the study of a defect (r2SCAN, against HSE06's band edges) run on ZrO2 in Pca21, Sb on Zr's site finished: ΔE_f of the defect at midgap under optimal growth conditions for its formation = 0.54 eV
the study of a defect (r2SCAN+rVV10, against HSE06's band edges) run on divanadium pentoxide in Pnma, Ti_V finished: ΔE_f of the defect at midgap under optimal growth conditions for its formation = 1.76 eV
the study of a defect (r2SCAN+rVV10, against HSE06's band edges) run on GaGe₂Sb in I4̄2d, Hᵢ finished: ΔE_f of the defect at midgap under optimal growth conditions for its formation = 1.67 eV
the study of a defect (r2SCAN, against HSE06's band edges, with one trapped carrier's self-interaction removed) run on TiSi₂O₆ in C2/c, Al_Si finished: ΔE_f of the defect at midgap under optimal growth conditions for its formation = 0.98 eV, defect formation energy at mid-gap on the lowest-energy site under the most favorable growth conditions = 0.98 eV
the study of a defect (r2SCAN+rVV10, against HSE06's band edges) run on tritin tetraoxide in P2₁/c, Cr_Sn finished: ΔE_f of the defect at midgap under optimal growth conditions for its formation = 0.96 eV
the study of a defect (r2SCAN, against HSE06's band edges) run on silver orthothiophosphate in Pmn2₁, Pt_Ag finished: ΔE_f of the defect at midgap under optimal growth conditions for its formation = 1.74 eV
the study of a defect (r2SCAN, against HSE06's band edges) run on scheelite-type dysprosium orthoniobate, Agᵢ finished: ΔE_f of the defect at midgap under optimal growth conditions for its formation = 4.12 eV, formation energy of the interstitial with the Fermi level at midgap, referenced to the pure element = 4.12 eV
the study of a defect (r2SCAN+rVV10, against HSE06's band edges) run on AgGaTeSe in I2₁2₁2₁, Clᵢ finished: ΔE_f of the defect at midgap under optimal growth conditions for its formation = 1.76 eV, formation energy of the interstitial with the Fermi level at midgap, referenced to the pure element = 0.16 eV
the study of a defect (r2SCAN+rVV10, against HSE06's band edges, with one trapped carrier's self-interaction removed) run on Zn₃TeSe₂ in Cc, Ge_Te finished: ΔE_f of the defect at midgap under optimal growth conditions for its formation = 1.91 eV, defect formation energy at mid-gap on the lowest-energy site under the most favorable growth conditions = 1.91 eV
the study of a defect (r2SCAN, against HSE06's band edges, with one trapped carrier's self-interaction removed) run on paratellurite (tellurium(IV) oxide), Zn_Te finished: ΔE_f of the defect at midgap under optimal growth conditions for its formation = 1.20 eV
the study of a defect (r2SCAN, against HSE06's band edges) run on B-type scandium sesquioxide in C2/m, Sn_Sc finished: ΔE_f of the defect at midgap under optimal growth conditions for its formation = 0.34 eV
the study of a defect (r2SCAN, against HSE06's band edges) run on MgZnSi2As4 in I-4, Bi on Si's site finished: ΔE_f of the defect at midgap under optimal growth conditions for its formation = 1.35 eV, defect formation energy at mid-gap on the lowest-energy site under the most favorable growth conditions = 1.35 eV
the study of a defect (r2SCAN+rVV10, against HSE06's band edges) run on CdSnAsP in I2₁2₁2₁, Fᵢ finished: ΔE_f of the defect at midgap under optimal growth conditions for its formation = 1.01 eV, formation energy of the interstitial with the Fermi level at midgap, referenced to the pure element = -2.59 eV
the study of a defect (r2SCAN+rVV10, against HSE06's band edges) run on KNaS₂ in P6₃/mmc, P_S finished: ΔE_f of the defect at midgap under optimal growth conditions for its formation = 3.37 eV
the study of a defect (r2SCAN+rVV10, against HSE06's band edges) run on MgZnSn₂As₄ in I4̄, Al_Sn finished: ΔE_f of the defect at midgap under optimal growth conditions for its formation = 0.46 eV
the study of a defect (r2SCAN, against HSE06's band edges) run on alpha-tin(II) tungstate, Cuᵢ finished: ΔE_f of the defect at midgap under optimal growth conditions for its formation = 0.84 eV, formation energy of the interstitial with the Fermi level at midgap, referenced to the pure element = 0.84 eV
the study of a defect (r2SCAN, against HSE06's band edges) run on Ca2Ta2O7 in Fd-3m, interstitial Cl finished: ΔE_f of the defect at midgap under optimal growth conditions for its formation = 4.00 eV, formation energy of the interstitial with the Fermi level at midgap, referenced to the pure element = 2.79 eV
the study of a defect (r2SCAN, against HSE06's band edges, with one trapped carrier's self-interaction removed) run on Zn₃BeSe₄ in P4̄3m, As_Se finished: ΔE_f of the defect at midgap under optimal growth conditions for its formation = 0.36 eV
the study of a defect (r2SCAN, against HSE06's band edges) run on scheelite-type yttrium vanadate, Cu_Y finished: ΔE_f of the defect at midgap under optimal growth conditions for its formation = 1.71 eV
the study of a defect (r2SCAN, against HSE06's band edges, with one trapped carrier's self-interaction removed) run on GaAl3N4 in Pm, Mg on Ga's site finished: ΔE_f of the defect at midgap under optimal growth conditions for its formation = 0.57 eV
the study of a defect (r2SCAN, against HSE06's band edges) run on Be₂Ge₂As₃P in C2, Fe_Ge finished: ΔE_f of the defect at midgap under optimal growth conditions for its formation = 1.46 eV, defect formation energy at mid-gap on the lowest-energy site under the most favorable growth conditions = 1.46 eV
the study of a defect (r2SCAN, against HSE06's band edges, with one trapped carrier's self-interaction removed) run on Mg₂GaSbN₄ in Pmn2₁, Asᵢ finished: ΔE_f of the defect at midgap under optimal growth conditions for its formation = 5.64 eV, formation energy of the interstitial with the Fermi level at midgap, referenced to the pure element = 4.89 eV
the study of a defect (r2SCAN, against HSE06's band edges) run on Bi3Ga5O12 in Ia-3d, interstitial Li finished: ΔE_f of the defect at midgap under optimal growth conditions for its formation = 1.88 eV, formation energy of the interstitial with the Fermi level at midgap, referenced to the pure element = -0.67 eV
the study of a defect (r2SCAN, against HSE06's band edges) run on ZnTeO₄ in P2/c, Hg_Zn finished: ΔE_f of the defect at midgap under optimal growth conditions for its formation = 1.03 eV